Calculated properties

Calculations on Ni2Rh4Ti2B(1 0 1) in I4/mmm, #139 (8.8 Å thick layer) with PET-OMat-S (machine-learned potential) yield an E_surf of 2.00 J/m^2.
Calculations on C substituting for N (site 2 of 5) in Zr3Ti5N8 in F222 (1 in 16) with LDA (remark: doubtful: it includes the strain energy of another functional's geometry) yield a substitutional energy of 2.45 eV.
With TASK, we obtain for CuSrGe in P6_3/mmc, #194 a density of electronic states g(E) within roughly 0.4 eV on either side of the Fermi level of 0.595 states/eV per atom.
Calculations on ordered PbS0.5Te0.5(11-20) in R3m, #160 (8.5 Å thick layer) with r²SCAN yield a conduction band minimum below the vacuum level of 3.32 eV.
With PBEsol, we obtain for a (101) film of Ta3WRu2 (about 9 Å thick ({310} on the underlying cubic axes), with Pt for the outermost Ru) a density of electronic states g(E) within roughly 0.2 eV on either side of the Fermi level of 0.839 states/eV per atom.
With vdW-DF-cx, we obtain for a neutral V_Al center (11-fold site) in Al5CoHf in P4/mmm, #123 (28-site supercell, all Δμ = 0 relative to the elemental phases) (remark: doubtful: it includes the strain energy of another functional's geometry) an energy of formation of 1.99 eV.
Calculations on Ni2InTe in Pbcm with r²SCAN yield a unit cell dimension a of 8.000 Å, a cell parameter along the b axis of 6.807 Å, a cell length c of 5.119 Å, a mass density of 8.574 g/cm³, an average nearest-neighbor distance of 2.559 Å and a shortest interatomic contact of 2.530 Å.
Calculations on a Ru_In center in CuAu-type copper indium sulfide (1 out of 8) with optB86b-vdW yield a net magnetic moment of the simulation cell (spin only) of 0.926 Bohr magnetons and a max. atomic spin moment m_s of 0.514 Bohr magnetons.
Calculations on a neutral V_Ga center (next to 3 As and 1 Sb) in Ga4PAs2Sb in Pm, #6 (32-site supercell, all Δμ = 0 relative to the elemental phases) with optB86b-vdW (remark: doubtful: it includes the strain energy of another functional's geometry) yield an energy of formation of 1.77 eV.
With PBEsol, we obtain for NiBiSe in P213 a density of electronic states g(E) within roughly 0.4 eV on either side of the Fermi level of 0.492 states/eV per atom.
With r²SCAN, we obtain for a neutral V_Te center in Al2Mg2Se3Te2 in P-3m1, #164 (63-site supercell, all Δμ = 0 relative to the elemental phases) (remark: doubtful: it includes the strain energy of another functional's geometry) an energy of formation of 3.05 eV.
With PBEsol, we obtain for Y3ScGeBiTe2 in Pm, #6 a bulk modulus K of 65 GPa.
With r²SCAN, we obtain for Pb4SnS5 in I4/m a m_e* of 0.15 m_0.
With PET-OMAD-S (machine-learned potential), we obtain for a neutral Pd_i center in In5PdY3 in P31m, #157 (27-site supercell, all Δμ = 0 relative to the elemental phases) an energy of formation of 0.45 eV.
With N12, we obtain for Ru4VZr5 in P4/mmm, #123 (remark: not the ground state; doubtful) a calculated E_g of 0.00 eV.
With PBEsol+DMFT, we obtain for Ni2CoSr(11-20) in R-3m, #166 (6.0 Å thick layer) a long-time d-shell moment in the paramagnet (maximum over sites) of 1.597 Bohr magnetons and a largest instantaneous d-shell magnetic moment of 1.812 Bohr magnetons.
Calculations on a Li_Ru center in RuLaBa2O6 in R-3, #148 (1 out of 4) with r²SCAN+rVV10 (remark: not the ground state; doubtful: the moment doesn't fit the electron count, so bands are partly filled on this k-mesh) yield a net magnetic moment of the simulation cell (spin only) of 10.41 Bohr magnetons and a max. atomic spin moment m_s of 1.550 Bohr magnetons.
Calculations on V3AgS6 in R-3 with PET-OMat-S (machine-learned potential) yield a lowest zone-center optical phonon frequency (negative if imaginary) of 45.30 cm-1.
Calculations on a two-dimensional structure of SnGeO3 in P2_1/c, #14 (1L) with r²SCAN+rVV10 yield a cleavage energy of 0.18 J/m^2.
Calculations on a neutral V_Br center (2-fold site) in TaRbSBr4 in C2, #5 (28-site supercell, all Δμ = 0 relative to the elemental phases) with r²SCAN+D3(BJ) yield an energy of formation of 2.99 eV.
With PBEsol, we obtain for Co6Nb6Ta(10-11) in R-3m, #166 (4.2 Å thick layer) an E_surf of 3.08 J/m^2.
With optPBE-vdW, we obtain for a neutral In-on-Ga antisite (site 2 of 7) in InGa7As8 in Pm (32-atom cell, from the pure elements) (remark: doubtful: it includes the strain energy of another functional's geometry) an energy of formation of 0.58 eV.
Calculations on a Sn_Zr center in zirconium disilicide in C2/c, #15 (1 out of 10) with HSE06 (remark: doubtful: it includes the strain energy of another functional's geometry) yield a substitutional energy of 5.40 eV.
Calculations on a Bi_Ge center (4-fold site) in GaPd4Y2Ge3 in C222, #21 (1 out of 9) with BEEF-vdW yield a density of electronic states g(E) within roughly 0.4 eV on either side of the Fermi level of 0.528 states/eV per atom.
Calculations on a two-dimensional structure of GaIn3Te2Se2 in Pm, #6 (2L) with rVV10 yield a conduction band minimum below the vacuum level of 4.87 eV.
Calculations on Mn substituting for Cr in FrCrN2 in Fd-3m (1 in 8) with r²SCAN yield a unit cell dimension a of 8.208 Å, a ⟨d⟩ from the doped site to its 4 NNs of 1.774 Å and a volume change per atom of -0.411 %.
Calculations on a two-dimensional structure of Ga4In2Te5Se with LDA (remark: doubtful) yield an ionization energy of 5.21 eV.
With PBEsol, we obtain for barium zincate(1 1 0) in Pna2_1, #33 (9.6 Å thick layer) a calculated E_g^dir of 1.572 eV.
With PBEsol+SOC, we obtain for the (100) surface of PtNi8 in I4/mmm (3.7 Å film) an E_vac − E_F of 4.56 eV.
With PBEsol, we obtain for a Co_Rh center in In3RhIrTi3 in P3, #143 (1 out of 6) a density of electronic states g(E) within roughly 0.4 eV on either side of the Fermi level of 0.616 states/eV per atom.
With LDA, we obtain for Cu substituting for Au in Sc5Co2Au in Fmmm (1 in 4) (remark: doubtful: it includes the strain energy of another functional's geometry) a substitutional energy of 1.63 eV.
With PBEsol, we obtain for a neutral Ge_Sn center (site 2 of 4) in Sn2Ge5 in P1, #1 (28-atom supercell) a density of electronic states g(E) within roughly 0.4 eV on either side of the Fermi level of 0.080 states/eV per atom.